Computed values

Task: estimate the DFT (r2SCAN) result for FeHfGe (Pnma, No. 62).
Answer: D_sw 624 meV Å² and exchange stiffness coefficient 11 pJ/m

Q: What does DFT (r2SCAN) give for ZrScSr2O6 (C2/m, No. 12)?
A: The D_sw is 931 meV Å² and the exchange stiffness coefficient is 2.7 pJ/m.

Task: estimate the DFT (r2SCAN) result for NiCoSc2 (Fm-3m, No. 225).
Answer: D_sw 1750 meV Å² and exchange stiffness coefficient 12 pJ/m

Q: What does DFT (r2SCAN) give for Tc2MnTlO8 (C2/m, No. 12)?
A: The D_sw is 70 meV Å² and the exchange stiffness coefficient is 0.55 pJ/m.

Task: estimate the DFT (r2SCAN) result for Cr2MnBiO8 (Cmmm, No. 65).
Answer: D_sw 486 meV Å² and exchange stiffness coefficient 3.1 pJ/m

Q: What does DFT (r2SCAN) give for Sr2ZnPtO6 (C2/m)?
A: The D_sw is 239 meV Å² and the exchange stiffness coefficient is 1.5 pJ/m.

Q: What does DFT (r2SCAN) give for Cr3NaCs4Br12 (Im-3m, No. 229)?
A: The D_sw is 431 meV Å² and the exchange stiffness coefficient is 3.1 pJ/m.

Q: What does DFT (r2SCAN) give for AlCo3Y2 (R-3m, No. 166)?
A: The D_sw is 648 meV Å² and the exchange stiffness coefficient is 10 pJ/m.